r²SCAN+rVV10 run on MoTe3O12 in P21 finished: volume = 12 Å^3/atom